## CaGd3Se4 in Cmmm
GGA-PBEsol results
remark: not the ground state
volume: 24.1 Å³/atom